Computed values

According to DFT (r2SCAN), orthorhombic ordered InTe$_{0.5}$S$_{0.5}$ in Fmmm, #69 ((100)-plane biaxial strain: +2%, cell clamped out of plane) has a strain energy per atom of 3.466 meV per atom and a mean biaxial stress (tension positive) of 0.915 GPa.